Simulation summary

| formula | space group | method | directionally averaged hole effective mass (harmonic mean) [m_0] |
|---|---|---|---|
| CaBaPF | P4/nmm, No. 129 | r²SCAN+SOC | 1.817 |